Calculated properties

DFT (PBEsol) run on CrOsO6 (space group P4/mbm), -0.5% biaxial strain in the (001) plane finished: DOS near EF (about ±0.4 eV) = 0.454 states/eV per atom, strain energy = 0.634 meV atom⁻¹, average in-plane stress (tensile positive) = -1.346 GPa